We ran B2GP-PLYP-D3(BJ)//ωB97X-D3(BJ) on dissociative electron capture by gaseous As(SH)3 to form the As(SH)2⁻ anion and neutral SH (remark: not checked against measurements) and found that its thermochemical threshold energy at 0 K is 0.73 eV.
When the gas-phase dissociation Ti(vinyl)(OMe)3 → Ti(OMe)3 + C2H3 is calculated with ωB97M-V//ωB97X-D3(BJ) (remark: not checked against measurements), the bond dissociation energy at 0 K is 2.66 eV.